DFT results

cubic As1 Li1 Mg1 Pt1 (F-43m)
functional: LAK
electronic density of states near the Fermi level (within about 0.2 eV): 0.128 states/eV per atom